First-principles data

Within PBE+D3(BJ), a N substitutional on P in Ga3PAs2 [P3m1] (1 in every 4 substituted) (remark: doubtful: it includes the strain energy of another functional's geometry) is found to have a ΔE_sub of 1.3 eV.
A neutral Te-on-Pt antisite in PtSeTe [P3m1] (27-atom cell) was studied in GGA-PBE, where its N(E) within ~0.4 eV of EF equals 0.383 states/eV per atom.
Within GGA-PBEsol, GeSi5 [C2/m] is found to have an a-axis length of 6.679 Å, a lattice constant b of 11.57 Å and a c lattice constant of 6.371 Å.
A Sb substitutional on Se (site 1 of 4) in NbMo3S4Se4 [Pm] (doped with 25% antimony) was studied in rev-vdW-DF2, where its N(E) within ~0.4 eV of EF equals 0.274 states/eV per atom.
An Au substitutional on Co in CoAl3 [P4/mmm] (1 in every 8 substituted) was studied in r²SCAN, where its ΔE_sub equals 0.9 eV.
The (101) surface of Hf4NiP [P4/mcc] (6.0 Å film) was studied in GGA-PBEsol, where its work function equals 3.7 eV.
A C substitutional on P (site 4 of 6) in ordered In0.5Ga0.5P [Pm] (1 in every 12 substituted) was studied in PET-OMat-S (machine-learned potential), where its ΔE_sub equals 2.7 eV.
beta′-AgZn was studied in GGA-PBE (remark: doubtful), where its N(E) within ~0.4 eV of EF equals 0.243 states/eV per atom.
Within PET-OMat-S (machine-learned potential), the (111) surface of Au [Fm-3m] (9.4 Å film) is found to have a specific surface energy of 0.6 J m-2. In the lab, Au (Fm-3m) shows a mean surface energy of 1.41 J/m² (at melting point, in vacuum, zero creep).
Within LDA, MgVAsO6 [Cm] (remark: doubtful: it includes the strain energy of another functional's geometry) is found to have a formation energy referenced to the C2/m phases of MgV2O6 and MgAs2O6 of -19.98 meV per atom.
Within HSE, Ba3SrS6 [Imm2] (remark: doubtful: it includes the strain energy of another functional's geometry) is found to have a formation energy referenced to the I41md phases of Ba2S3 and Sr2S3 of 5.272 meV per atom.
The (010) surface of Ta2NbC3 [Immm] (4.5 Å film) was studied in LDA, where its work function equals 3.8 eV.
The neutral O vacancy (next to 4 In) in CuIn5O8 [F-43m] (28-atom simulation cell, with respect to the elemental phases) was studied in MACE-MPA-0 (machine-learned potential), where its formation energy equals 3.9 eV.
CoIrCl6 [C2] was studied in rev-vdW-DF2, where its CBM effective mass equals 2.33 m0.
Within LDA, a (100) slab of perovskite calcium manganite [Pnma] (7.9-Å-thick slab) (remark: not the ground state) is found to have a conduction band minimum below the vacuum level of 5.5 eV.
TiVTe4 [P2/m] was studied in rVV10, where its N(E) within ~0.2 eV of EF equals 0.596 states/eV per atom, its spin polarization near the Fermi level equals 54.37 % and its largest atomic spin magnetic moment equals 1.394 μ_B.